First-principles data

ordered TiAl$_{0.5}$Ga$_{0.5}$O$_{3}$ (R3, No. 146) | DFT-PBE (remark: doubtful: it includes the strain energy of another functional's geometry) | ΔE$_{mix}$ vs. R3c TiAlO$_{3}$ and R3c TiGaO$_{3}$: 4.220 meV atom⁻¹